First-principles data

We ran r2SCAN ΔSCF on HSE06 geometries on an O atom (bonded to 1 W at 1.78 Å and 2 Zn at 2.07 to 2.30 Å; bonded to the added W; 5.3 Å into the amorphous InGaZnO4 from the interface) at W on Ga's site with added H (charge +4; 6.7 Å into the amorphous InGaZnO4 from the interface) in a stack of bilayer of a-Al₂O₃ on top of a-InGaZnO₄ (remark: atoms' shifts narrowly missed their lab check; one small model of the interface; includes a wider rearrangement of the stack) and found that its O 1s XPS peak shift toward higher binding energy from the average position inside the amorphous InGaZnO₄ before the defect is introduced is 1.31 eV.
We ran PBEsol on r2SCAN geometries on Y at the Ru position in RuAl (Pm3̄m) (element-rich limits at μi = μi(pure element) or where a vacancy formation energy reaches zero, other compounds neglected) (remark: not checked against measurements) and found that its Y impurity formation energy in the Ru-rich limit, referenced to bulk Y is 1.55 eV and its Y impurity formation energy in the Al-rich limit, referenced to bulk Y is 0.29 eV.
When a surface N atom (bonded to 2 H and Si, and to Si of the adsorbate; 0.1 Å above the adsorbate-free surface's top heavy atom) beside intact adsorbed SiF4 on Si(100)-(2×1), with one NH2 and one H on each dimer, and every NH2 on the same side of the row (coverage 0.85 per nm²) is calculated with HSE06 ΔSCF on r2SCAN+rVV10 geometries (remark: its lab check passed, but had no case like this), the N 1s BE (vs. E_vac of the adsorbate-free surface, one-point calibration to experiment) is 403.92 eV.
We ran DFT-r2SCAN on an O atom (bonded to 2 Ga and 1 Zn at 1.85 to 1.98 Å) in amorphous In-Ga-Zn-O (In:Ga:Zn = 2:3:1) (defect-free, melt-quenched sample 4) (remark: such values missed their lab check; a learned potential made the glass) and found that its ¹⁷O QCC (C_Q) is 5.73 MHz and its quadrupolar asymmetry parameter ηQ is 0.37.
When the band of the bend of OH bonded to Si (mixed with the motion of the slab's own bonds; the higher in wavenumber of 2 such; one mode per cell) at the reacting site before the step O-H* + SiHCl3 → O-SiHCl2* + HCl on a-SiO₂ surface at a coverage of 4.1 OH/nm² (simulation cell of 1.5 nm²) is calculated with r2SCAN+rVV10 (remark: such values missed their lab check in r2SCAN+rVV10; one small patch, and a learned potential made the glass; less sure, as it couples to atoms that were held), the harmonic frequency ω is 868 1/cm.
We ran rev-vdW-DF2 on r2SCAN+rVV10 geometries on the reaction Mg-O + HF → Mg-F + H-O of one molecule with one Mg-O bond in non-crystalline MgAl₂O₄ (one 2.01 Å bond, chosen for its low-lying saddle point, between the attacked Mg (bonded to 5 O) and the leaving O (bonded to 2 Al and 1 Mg, at 98° and 151° to the bond)) (remark: the same calculation in r2SCAN+rVV10 missed its lab check on reaction energies; a learned potential made the glass; other bonds change too; the search is unsure in glasses with a metal; the attacked bond doesn't fully break) and found that its reaction energy relative to the gas-phase molecule and the pristine glass (negative = exothermic) is -0.89 eV.
When a shorted capacitor of polar (Pca21) Hf0.5Zr0.5O2 (001) on Ti-ended TiN(111) and under Ir(111) (8 cation planes thick, ordered alloy, rock-salt TiN and fcc Ir strained to fit the film, abrupt single-domain model, polarization counted from cubic fluorite) is calculated with r2SCAN+rVV10 (remark: not checked against measurements; the top electrode is strained by up to 6.9%), the ΔΦBn (mean of top and bottom interfaces, up minus down polarization) is 0.76 eV, the Eup − E_down per unit area is -2.06 J m⁻² and the VTE at which both polarities are equally favorable in energy (first-order estimate) is 1.94 V.
We ran harmonic transition-state theory on rev-vdW-DF2 on the reaction Si2H6* → 2 SiH3* on Ru/Si-terminated CsCl-type RuSi(110) precovered with 6.2 CO per nm² (0.97 nm² cell) (remark: this method missed its lab check on clean surfaces' barriers; an adsorbate has partly split; an adsorbed state may be short-lived; it may split as it lands) and found that its log10 of the forward rate constant in s⁻¹ at 200 °C is 5.8, its log10 of the forward rate constant in s⁻¹ at 300 °C is 7.1 and its log10 of the forward rate constant in s⁻¹ at 400 °C is 7.9.
We ran HSE06//r2SCAN+rVV10 on β-Si3N4(0001) with 6.0 F and 6.0 NH per nm², after adsorbing 1.3 HF per nm² (1.50 nm² cell) (remark: a rebuilt layer, which a real surface needn't reach) and found that its E_LUMO − E_vac for the upper half of the slab is -0.76 eV.
We ran DFT-r2SCAN on an In atom (bonded to 5 O; 3.51 Å from the defect) at interstitial H (charge -1; as H on metal; nearest metals In at 1.8 Å, In at 1.9 Å, In at 3.0 Å, In at 3.5 Å and Zn at 3.6 Å) in amorphous In-Zn oxide (In:Zn = 5:1) (remark: such values missed their lab check, which had only other elements; a learned potential made the glass; usually not the lowest form at this charge) and found that its QCC C_Q for In-115 is 224 MHz and its quadrupolar asymmetry parameter ηQ is 0.17.
We ran DFT-PBEsol on rutile TiO₂ with 2 Ti replaced by La and 2 interstitial lithium in a supercell of 8 formula units (lowest-energy arrangement identified, zero stress, space group P1, ideal rutile cell setting with a ≤ b) (remark: the same calculation in r2SCAN+rVV10 missed its lab check; the rutile cell is partly reconstructed; undoped rutile TiO2 comes out much too soft) and found that its soft TO mode frequency for E ∥ a is 213 1/cm, its soft-mode frequency (E ∥ b) is 165 1/cm, its soft-mode frequency ωs in the c direction is 222 1/cm, its soft-mode fraction of the ionic dielectric tensor component ε_ion,aa is 0.09, its soft-mode fraction of the ionic dielectric tensor component ε_ion,bb is 0.07 and its soft-mode fraction of the ionic dielectric constant along c is 0.08.
We ran optB88-vdW//rev-vdW-DF2 on the reaction Ru(chd)(CO)3* → Ru(CO)3* + chd* on Ru(10-15) precovered with 5.9 O per nm² (1.69 nm² cell, chd: 1,3-cyclohexadiene) (remark: the same calculation in rev-vdW-DF2 missed its lab check on clean surfaces' barriers; the barrier may be far too high, as the path may not begin at the reactant's lowest pose; the layer rearranges into a higher form than its reference, and a lower one may exist; the search may have missed a lower arrangement of the layer; the clean surface was searched harder than the layer; DFT didn't follow the whole path; it binds differently on the clean surface; the clean surface's value is doubtful) and found that its change in transition-state energy from the clean surface, with both energies relative to the gas is 2.02 eV.